DFT results

Calculations on C12H10Cl2N2Zn (P-1) with r²SCAN+rVV10 yield an atomic volume of 11.1 Å^3/atom.